Calculated properties

* trigonal YScGaN3 (yttrium scandium gallium nitride) (space group P3m1, no. 156), with the lattice vectors of YScInN3: HSE06 hybrid DFT theoretical band gap 1.83 eV
* Ga3Al3N5P (space group P3m1): PET-MAD-S 1.6 (machine-learned potential) lowest optical phonon at the zone centre (negative if imaginary) 76.35 cm⁻¹
* tetragonal Gd2O2Te (space group I4/mmm, no. 139), with the lattice vectors of La2O2Te: GGA-PBE largest spin moment on one atom 6.763 μB
* La3YO6 (space group Pm), -1% biaxial strain in the (001) plane: r2SCAN meta-GGA longest distance from Y to its first shell of neighbours 2.247 Å, strain normal to the (001) plane 1.260 %
* trigonal Hf3Zr2S3Se7 (space group P3m1, no. 156), (0001) in-plane biaxial strain of +0.75%: MACE-MPA-0+D3(BJ) (machine-learned potential) energy relative to the unstrained cell 1.119 meV/atom, mean in-plane stress, positive in tension 0.994 GPa
* monoclinic InGaO3 (indium gallium oxide) (space group Cm, no. 8), [010] axis strained uniaxially by -2%: GGA-PBE (remark: doubtful: it includes the strain energy of another functional's geometry) energy relative to the unstrained cell 9.734 meV/atom
* monoclinic Nb2PtNiSi2 (niobium platinum nickel silicide) (space group P2_1/m, no. 11): SevenNet-l3i5 (machine-learned potential) (remark: without LO-TO splitting) highest zone-center phonon frequency 395 cm-1
* cubic Ga2Ge2O7 (space group Fd-3m, no. 227): GGA-PBE mean electron effective mass 0.17 m_e